Calculated properties

monoclinic O$_{7}$P$_{2}$Pt (space group No. 14) by DFT (r2SCAN) → rms displacement along one axis at 0 K (Pt) 0.026 Å, rms displacement along one axis at 0 K (P) 0.038 Å, rms displacement along one axis at 0 K (O) 0.056 Å
cubic N$_{8}$Ti$_{7}$Zr (space group No. 225) by DFT (r2SCAN) → rms displacement along one axis at 0 K (Zr) 0.030 Å, rms displacement along one axis at 0 K (Ti) 0.040 Å, rms displacement along one axis at 0 K (N) 0.049 Å
orthorhombic Rh$_{3}$Te$_{2}$ (space group No. 63) by DFT (r2SCAN) → rms displacement along one axis at 0 K (Rh) 0.038 Å, rms displacement along one axis at 0 K (Te) 0.034 Å
monoclinic NiO$_{6}$PdY$_{2}$ (space group No. 14) by r2SCAN+U → rms displacement along one axis at 0 K (Y) 0.036 Å, rms displacement along one axis at 0 K (Ni) 0.038 Å, rms displacement along one axis at 0 K (Pd) 0.029 Å, rms displacement along one axis at 0 K (O) 0.055 Å
trigonal AlF$_{6}$LiPd (space group No. 163) by DFT (r2SCAN) → rms displacement along one axis at 0 K (Li) 0.084 Å, rms displacement along one axis at 0 K (Pd) 0.035 Å, rms displacement along one axis at 0 K (Al) 0.044 Å, rms displacement along one axis at 0 K (F) 0.060 Å
trigonal Al$_{2}$Ge$_{2}$Sr (space group No. 164) by DFT (r2SCAN) → rms displacement along one axis at 0 K (Sr) 0.043 Å, rms displacement along one axis at 0 K (Al) 0.054 Å, rms displacement along one axis at 0 K (Ge) 0.042 Å
HoFeO3 (space group Pnma) by r2SCAN+U → rms displacement along one axis at 0 K (Ho) 0.031 Å, rms displacement along one axis at 0 K (Fe) 0.037 Å, rms displacement along one axis at 0 K (O) 0.054 Å
hexagonal N$_{7}$ScSi$_{4}$Sr (space group No. 186) by DFT (r2SCAN) → rms displacement along one axis at 0 K (Sr) 0.041 Å, rms displacement along one axis at 0 K (Sc) 0.039 Å, rms displacement along one axis at 0 K (Si) 0.039 Å, rms displacement along one axis at 0 K (N) 0.052 Å
monoclinic CrLa$_{2}$O$_{6}$ (space group No. 15) by DFT (r2SCAN) → rms displacement along one axis at 0 K (La) 0.034 Å, rms displacement along one axis at 0 K (Cr) 0.039 Å, rms displacement along one axis at 0 K (O) 0.064 Å
tetragonal BiCa$_{4}$OP (space group No. 107) by DFT (r2SCAN) → rms displacement along one axis at 0 K (Ca) 0.055 Å, rms displacement along one axis at 0 K (Bi) 0.034 Å, rms displacement along one axis at 0 K (P) 0.056 Å, rms displacement along one axis at 0 K (O) 0.058 Å
monoclinic GdP$_{5}$ (space group No. 11) by DFT (r2SCAN) → rms displacement along one axis at 0 K (Gd) 0.035 Å, rms displacement along one axis at 0 K (P) 0.049 Å
Ag5(PO4)Te (space group P4/nmm) by DFT (r2SCAN) → rms displacement along one axis at 0 K (Ag) 0.050 Å, rms displacement along one axis at 0 K (P) 0.044 Å, rms displacement along one axis at 0 K (O) 0.062 Å, rms displacement along one axis at 0 K (Te) 0.040 Å
hexagonal Se$_{4}$Ta$_{3}$ (space group No. 176) by DFT (r2SCAN) → rms displacement along one axis at 0 K (Ta) 0.029 Å, rms displacement along one axis at 0 K (Se) 0.037 Å
monoclinic NOSe$_{2}$Y$_{3}$ (space group No. 12) by DFT (r2SCAN) → rms displacement along one axis at 0 K (Y) 0.037 Å, rms displacement along one axis at 0 K (O) 0.055 Å, rms displacement along one axis at 0 K (N) 0.055 Å, rms displacement along one axis at 0 K (Se) 0.042 Å
Na2Ca3Br8 (space group C2/m) by r2SCAN+rVV10 → rms displacement along one axis at 0 K (Na) 0.080 Å, rms displacement along one axis at 0 K (Ca) 0.058 Å, rms displacement along one axis at 0 K (Br) 0.056 Å
Ca2FeGaO5 (space group Pnma) by r2SCAN+U → rms displacement along one axis at 0 K (Ca) 0.049 Å, rms displacement along one axis at 0 K (Fe) 0.040 Å, rms displacement along one axis at 0 K (Ga) 0.037 Å, rms displacement along one axis at 0 K (O) 0.058 Å
triclinic In$_{2}$O$_{5}$P (space group No. 2) by DFT (r2SCAN) → rms displacement along one axis at 0 K (In) 0.035 Å, rms displacement along one axis at 0 K (P) 0.039 Å, rms displacement along one axis at 0 K (O) 0.056 Å
tetragonal AsHoO$_{4}$ (space group No. 141) by DFT (r2SCAN) → rms displacement along one axis at 0 K (Ho) 0.029 Å, rms displacement along one axis at 0 K (As) 0.033 Å, rms displacement along one axis at 0 K (O) 0.058 Å
trigonal O$_{6}$SbTiY (space group No. 163) by DFT (r2SCAN) → rms displacement along one axis at 0 K (Y) 0.037 Å, rms displacement along one axis at 0 K (Ti) 0.040 Å, rms displacement along one axis at 0 K (Sb) 0.030 Å, rms displacement along one axis at 0 K (O) 0.054 Å
Ho₂CuB₄O₁₀ (space group P2₁/c) by DFT (r2SCAN) → rms displacement along one axis at 0 K (Ho) 0.029 Å, rms displacement along one axis at 0 K (Cu) 0.039 Å, rms displacement along one axis at 0 K (B) 0.049 Å, rms displacement along one axis at 0 K (O) 0.049 Å
orthorhombic Br$_{4}$Cs$_{2}$Cu (space group No. 62) by r2SCAN+rVV10 → rms displacement along one axis at 0 K (Cs) 0.055 Å, rms displacement along one axis at 0 K (Cu) 0.053 Å, rms displacement along one axis at 0 K (Br) 0.062 Å
Cs2Li2ThTe4 (space group C2/m) by r2SCAN+rVV10 → rms displacement along one axis at 0 K (Cs) 0.050 Å, rms displacement along one axis at 0 K (Li) 0.095 Å, rms displacement along one axis at 0 K (Th) 0.033 Å, rms displacement along one axis at 0 K (Te) 0.043 Å
rhombohedral As$_{2}$BaO$_{8}$Zn$_{2}$ (space group No. 148) by DFT (r2SCAN) → rms displacement along one axis at 0 K (Ba) 0.042 Å, rms displacement along one axis at 0 K (Zn) 0.043 Å, rms displacement along one axis at 0 K (As) 0.035 Å, rms displacement along one axis at 0 K (O) 0.059 Å
edgarbaileyite (Hg$_{6}$O$_{7}$Si$_{2}$) by DFT (r2SCAN) → rms displacement along one axis at 0 K (Hg) 0.039 Å, rms displacement along one axis at 0 K (Si) 0.043 Å, rms displacement along one axis at 0 K (O) 0.063 Å
orthorhombic K$_{2}$Li$_{14}$O$_{14}$Pb$_{3}$ (space group No. 71) by DFT (r2SCAN) → rms displacement along one axis at 0 K (K) 0.073 Å, rms displacement along one axis at 0 K (Li) 0.080 Å, rms displacement along one axis at 0 K (Pb) 0.028 Å, rms displacement along one axis at 0 K (O) 0.059 Å
tetragonal SSiZr (space group No. 129) by DFT (r2SCAN) → rms displacement along one axis at 0 K (Zr) 0.033 Å, rms displacement along one axis at 0 K (Si) 0.046 Å, rms displacement along one axis at 0 K (S) 0.045 Å
MgAl3SiO6(BO3) (space group Pnma) by DFT (r2SCAN) → rms displacement along one axis at 0 K (Mg) 0.048 Å, rms displacement along one axis at 0 K (Al) 0.042 Å, rms displacement along one axis at 0 K (Si) 0.039 Å, rms displacement along one axis at 0 K (B) 0.050 Å, rms displacement along one axis at 0 K (O) 0.052 Å
tetragonal AlAsO$_{4}$ (space group No. 82) by DFT (r2SCAN) → rms displacement along one axis at 0 K (Al) 0.048 Å, rms displacement along one axis at 0 K (As) 0.039 Å, rms displacement along one axis at 0 K (O) 0.064 Å
trigonal BBaO$_{5}$P (space group No. 154) by DFT (r2SCAN) → rms displacement along one axis at 0 K (Ba) 0.037 Å, rms displacement along one axis at 0 K (B) 0.051 Å, rms displacement along one axis at 0 K (P) 0.041 Å, rms displacement along one axis at 0 K (O) 0.059 Å
orthorhombic AgBr$_{5}$CaK$_{2}$ (space group No. 36) by r2SCAN+rVV10 → rms displacement along one axis at 0 K (K) 0.070 Å, rms displacement along one axis at 0 K (Ag) 0.068 Å, rms displacement along one axis at 0 K (Ca) 0.057 Å, rms displacement along one axis at 0 K (Br) 0.054 Å
hexagonal BaGa$_{2}$O$_{4}$ (space group No. 173) by DFT (r2SCAN) → rms displacement along one axis at 0 K (Ba) 0.039 Å, rms displacement along one axis at 0 K (Ga) 0.038 Å, rms displacement along one axis at 0 K (O) 0.063 Å
hexagonal GaN$_{3}$Ti$_{4}$ (space group No. 194) by DFT (r2SCAN) → rms displacement along one axis at 0 K (Ga) 0.043 Å, rms displacement along one axis at 0 K (Ti) 0.037 Å, rms displacement along one axis at 0 K (N) 0.048 Å